Crystal	Space group	System	Theory	Remark	Substitution energy [eV]
Sn₃Cu₄Au	Pmm2, No. 25	point defect Ag_Au, 1 in every 4 substituted	SOGGA	doubtful: it includes the strain energy of another functional's geometry	0.3
B2 InRh	-	point defect Mn_Rh, 1 in every 16 substituted	r2SCAN+rVV10	-	2.2
alpha-CoC₄N₆	-	point defect Se_N (next to 1 C), 1 in every 24 substituted	hybrid DFT (HSE06)	-	2.2
Zn₂Hg₃BeTe₆	Cm, No. 8	point defect Cl_Te (next to 1 Hg and 3 Zn), 1 in every 18 substituted	DFT (PBEsol)	doubtful	0.0
CsHS₂O₇	P-1, No. 2	point defect N_O (site 7 of 7), 1 in every 28 substituted	MACE-MPA-0 (machine-learned potential)	-	3.2
Ti2WNb2C5	R3m	Sn substituting for Nb (site 2 of 2), 1 in 8	DFT (r2SCAN)	-	5.9
Ga4TeSe2S	P3m1	Sb substituting for S, 1 in 4	PET-OMat-S (machine-learned potential)	doubtful: it includes the strain energy of another functional's geometry	1.5
ordered In₀.₆Ga₀.₄P	C2, No. 5	point defect Ge_P (site 1 of 3), 1 in every 15 substituted	PET-OMAD-S (machine-learned potential)	-	1.3